{"formula": "As3 Ga1 In3 P1", "sg": "Cm, No. 8", "xc": "HSE06", "calculated band gap [eV]": 0.61}
{"formula": "AlB2", "sg": "P6/mmm", "xc": "r²SCAN", "volume [Å³/atom]": 8.5}
{"formula": "Hg1 Mg2 Te4 Zn1", "sg": "P3m1, No. 156", "xc": "PBEsol+D3(BJ)", "formation energy [eV/atom]": -0.45}
{"formula": "As1 Cu3 Se4", "sg": "P-43m, No. 215", "xc": "v2-sregTM", "density of states within about 0.2 eV of the Fermi level [states/eV per atom]": 0.393}